bare TiC(100), bis(cyclopentadienyl)ruthenium adsorbed, 1.21 nm² cell by r²SCAN+rVV10 → shortest distance from the molecule's C to the surface's Ti 3.15 Å, net Bader charge of the adsorbed molecule -0.01 e
bare TiN(100), hydridodimethylaluminium adsorbed on a full inhibitor layer of aniline (bound by aniline → C6H6N* + ½ H2; 4.5 per nm²), less one molecule per cell,, 1.78 nm² cell by r²SCAN+rVV10 → shortest distance from the molecule's C to the surface's Ti 2.67 Å, shortest distance from the molecule's H to the surface's Ti 1.87 Å, shortest distance from the molecule's Al to an inhibitor's N 2.00 Å, height of the precursor's Al above the undisturbed layer's top heavy atom -3.0 Å, net Bader charge of the adsorbed molecule 0.12 e
clean (001) surface of C54-type TiSi2, dimethylbis(methylcyclopentadienyl)hafnium adsorbed, 1.57 nm² periodic slab model by r²SCAN+rVV10 (remark: includes a rearrangement of the surface; the slab has a lower form) → shortest distance from the molecule's C to the surface's Ti 2.49 Å, net Bader charge of the adsorbed molecule -0.06 e